Computed values

At the DFT-HSE06 level, ScIn(BO3)2 [#148] shows a formation energy per atom of -2.7 eV/atom. According to DFT-r2SCAN, Sc6FeAl2 [#225] has a magnetic moment per atom of 0.1 μB/atom. At the DFT-HSE06 level, CaBi2O6 [#162] shows a theoretical minimum direct band gap of 3.08 eV, a calculated density of 6.96 g/cm^3 and a signed distance to the hull of all other phases (positive above) of 36 meV atom⁻¹. At the Boltzmann equation in r²SCAN level, ZnInAsTe [I212121] (temperature: 300) shows a directionally averaged lattice thermal conductivity κL at 300 K from the r2SCAN phonon BTE of 7.41 W m⁻¹ K⁻¹, a smallest principal value of the lattice thermal conductivity tensor at 300 K from the Boltzmann transport equation with r²SCAN of 6.38 W m⁻¹ K⁻¹, a κph anisotropy ratio (max/min, 300 K, r2SCAN-BTE) of 1.24, a mode-averaged phonon linewidth normalized by frequency at 300 K with the r2SCAN meta-GGA of 1.4 % and a r2SCAN coherence fraction κC/(κP + κC) at 300 K of 1.10 %. At the DFT-r2SCAN level, CaIn5O8(0001) surface [#166] shows a surface energy σ of 0.8 J/m². At the r²SCAN's bands fitted to HSE06's (with spin-orbit coupling) level, CsCuO2 [#63] shows a band-gap energy of the bands employed, from HSE06 with spin-orbit coupling (SOC) of 2.98 eV. According to DFT-r2SCAN, Th3P4-type La3Te4 has a formation energy per atom of -1.9 eV/atom. According to DFT-r2SCAN, wurtz-stannite Cu2MgSiS4 has a lattice thermal conductivity along the most conductive direction at 300 K (BTE, r2SCAN) of 5.33 W m⁻¹ K⁻¹. At the r²SCAN, for the best-conducting or the mean polarisation level, Cu7Zn9 [#221] (wavelength: 633, thickness: 10) shows a lowest plasmon energy (best-conducting or mean polarization) of 2.41 eV. At the DFT-r2SCAN level, LiMg6Ga [#38] shows a calculated density of 2.23 g/cm^3, a signed distance to the hull of all other phases (positive above) of 50 meV atom⁻¹, a cohesive energy per atom of 1.89 eV/atom and a density of states at the Fermi level of 0.31 per eV per atom. At the r²SCAN+rVV10 level, BiInS3 [P21/m] shows a κph,a (300 K, r2SCAN BTE) of 1.33 W m⁻¹ K⁻¹, a phonon thermal conductivity along b at 300 K from r²SCAN Boltzmann transport calculations of 2.37 W m⁻¹ K⁻¹, a c-axis lattice thermal conductivity at 300 K from the Boltzmann transport equation with r2SCAN of 1.54 W m⁻¹ K⁻¹, a cutoff MFP giving half of the total lattice thermal conductivity at 300 K by the BTE with the r2SCAN meta-GGA of 24.0 nm, a κL (avg., isotopically pure, 300 K, r2SCAN-BTE) of 1.74 W m⁻¹ K⁻¹ and a fractional four-phonon contribution to the inverse lifetime of heat-carrying phonons at 300 K from Boltzmann transport theory at the r2SCAN level of 8.9 %. At the DFT-r2SCAN level, Y2SiTe [#141] shows a volume per atom of 28 A^3/atom.